Formula, Symmetry, System, Method, IP [eV]
Ag2Cd2P3S9, C2, (001) surface, r²SCAN, 6.38
Li13GaNb14O28, No. 147, (11-20) facet, r²SCAN, 3.20